Computed values

| Crystal | Method | Remark | ΔE_ES for the hopping mechanism, E_TS(descent) − E_TS(terrace) [eV] | ES barrier for descent by exchange, E_saddle(step) − E_saddle(terrace) [eV] |
|---|---|---|---|---|
| Cu/Nb(110), single adatom at a close-packed step | r2SCAN+rVV10 | this method missed its lab check on barriers; the slab's magnetism may be an artefact | 0.514 | 0.574 |